C incorporated on the N sublattice (CN) in HfN (P63/mmc, #194) (1 in 16) was studied in r2SCAN meta-GGA, where its density of states within about 0.4 eV of the Fermi energy equals 0.163 states/eV per atom.
S substituting for O (site 4 of 4) in MgTi2O4 (R3m) (1 in 16) was studied in BEEF-vdW, where its density of states within about 0.4 eV of the Fermi energy equals 0.526 states/eV per atom.
AlCu6Y2 (P-3m1, #164) was studied in optB88-vdW, where its density of states within about 0.4 eV of the Fermi energy equals 0.502 states/eV per atom.
Al3Ta5 (Cmmm, #65) was studied in GAM, where its density of states within about 0.4 eV of the Fermi energy equals 0.567 states/eV per atom.
Neutral interstitial N (N_i) in Y3LaTe4 (Cmmm, #65) (48-atom cell) was studied in r2SCAN+rVV10, where its density of states within about 0.4 eV of the Fermi energy equals 0.557 states/eV per atom.
Within vdW-DF-cx, In substituting for Mo (site 2 of 2) in ZrMo2ReS8 (Pmm2) (1 in 4) is found to have a density of states within about 0.4 eV of the Fermi energy of 0.444 states/eV per atom.
A neutral Sn-on-K antisite (SnK) in SnTaK2O6 (Fm-3m, #225) (30-atom cell) was studied in r2SCAN meta-GGA, where its density of states within about 0.4 eV of the Fermi energy equals 0.001 states/eV per atom.
As incorporated on the Mn sublattice (AsMn) in L12 Pt3Mn (1 in 8) was studied in DFT-LDA, where its density of states within about 0.4 eV of the Fermi energy equals 0.864 states/eV per atom, its spin polarization ratio near the Fermi energy equals 30.99 %, its net spin magnetisation per cell equals 29.53 μB and its largest on-site spin moment equals 3.644 μB.
Within DFT (PBEsol), a neutral W monovacancy (VW) (site 2 of 2) in MoW4NbC6 (P-6m2, #187) (48-atom cell) is found to have a density of states within about 0.4 eV of the Fermi energy of 0.288 states/eV per atom.
A neutral C interstitial in Co3Ni5 (P2/m) (32-atom cell) was studied in HSE06 hybrid DFT (remark: doubtful: the cells may be in different spin or electronic states, so their differences needn't come from the stated change), where its density of states within about 0.4 eV of the Fermi energy equals 0.281 states/eV per atom, its spin polarization ratio near the Fermi energy equals -22.59 %, its net spin magnetisation per cell equals 37.97 μB and its largest on-site spin moment equals 2.181 μB.
A neutral Ru-on-Al antisite (RuAl) (14-fold site) in Al3Rh2Ru (P4/mmm, #123) (24-atom cell) was studied in optB88-vdW, where its density of states within about 0.4 eV of the Fermi energy equals 0.436 states/eV per atom.
Within r2SCAN+D3(BJ), S incorporated on the Te sublattice (STe) in Hf3Te2 (I4/mmm, #139) (5.56% S) is found to have a density of states within about 0.4 eV of the Fermi energy of 0.486 states/eV per atom.